Simulation summary

| Formula | Space group | Case | Method | Result |
|---|---|---|---|---|
| AuCu3Sn4 | C2 | neutral Cu vacancy defect (VCu) (site 2 of 3), 32-atom cell, from the pure elements | MACE-MPA-0 (machine-learned potential) | formation energy 0.43 eV |
| W4S5SeTe2 | Cm | - | PET-OMat-S+D3(BJ) (machine-learned potential) | K0 58 GPa |